{"compound": "subsurface interstitial O under the Mo/Si-terminated tetragonal MoSi2(110) surface", "system": "1.9 O atoms/nm², most stable site 2.15 to 4.3 Å deep", "method": "RPBE on rescaled rev-vdW-DF2 geometries", "remark": "the same calculation in rev-vdW-DF2 missed its lab check on pure metals", "O absorption energy relative to H2O(g) − H2(g) (negative if exothermic) [eV]": 3.42, "relative energy vs. surface O [eV]": 4.08}
{"compound": "atomic oxygen occupying a subsurface interstice of the stepped Ir(211) facet", "system": "1.4 O atoms/nm², most stable site 2.15 to 4.3 Å deep", "method": "BEEF-vdW on rescaled rev-vdW-DF2 geometries", "remark": "the same calculation in rev-vdW-DF2 missed its lab check on pure metals", "O absorption energy relative to H2O(g) − H2(g) (negative if exothermic) [eV]": 4.51, "relative energy vs. surface O [eV]": 4.59}
{"compound": "interstitial sulfur just below the silicon-terminated (111) surface of NiSi2", "system": "2.0 S atoms/nm², most stable site 2.58 to 5.16 Å deep", "method": "r2SCAN+rVV10 on rescaled rev-vdW-DF2 geometries", "remark": "the same calculation in rev-vdW-DF2 missed its lab check on pure metals; a whole plane shifted sideways, so it may depend on the slab's size", "S absorption energy relative to H2S(g) − H2(g) (negative if exothermic) [eV]": 4.06, "relative energy vs. surface S [eV]": 5.02}
{"compound": "interstitial nitrogen just below the aluminum-terminated (110) surface of Al3Ti", "system": "1.4 N atoms/nm², most stable site 2.15 to 5 Å deep", "method": "r2SCAN+rVV10 on rescaled rev-vdW-DF2 geometries", "remark": "the same calculation in rev-vdW-DF2 missed its lab check on pure metals", "absorption energy of N relative to NH3(g) − 3/2 H2(g) (negative = exothermic) [eV]": -0.06, "relative energy vs. surface N [eV]": 0.37}
{"compound": "atomic hydrogen incorporated interstitially just below the (100)-oriented Cu surface", "system": "1.7 H atoms/nm², most stable site 2.15 to 4.3 Å deep", "method": "BEEF-vdW on rescaled rev-vdW-DF2 geometries", "reaction energy ΔE for 1/2 H2(g) → absorbed H (ΔE < 0 exothermic) [eV]": 0.60}
{"compound": "atomic boron occupying a subsurface interstice of the stepped Rh(211) facet", "system": "1.4 B atoms/nm², most stable site 2.15 to 4.3 Å deep", "method": "rev-vdW-DF2", "remark": "this method missed its lab check on pure metals", "absorption energy of B relative to BH3(g) − 3/2 H2(g) (negative = exothermic) [eV]": -1.19, "relative energy vs. surface B [eV]": 0.93}
{"compound": "interstitial O atom in the subsurface layers of the Ni/Si-terminated NiSi(010) slab", "system": "axes b < a < c, 1.7 O atoms/nm², most stable site 2.15 to 4.3 Å deep", "method": "r2SCAN+rVV10 on rescaled rev-vdW-DF2 geometries", "remark": "the same calculation in rev-vdW-DF2 missed its lab check on pure metals; metastable, as a structure with a displaced host atom lies lower", "O absorption energy relative to H2O(g) − H2(g) (negative if exothermic) [eV]": 2.20, "relative energy vs. surface O [eV]": 3.46}